First-principles data

DFT-PBEsol gives Zn3Se2Te (space group Imm2) (remark: doubtful) an ε(0) of 11.0.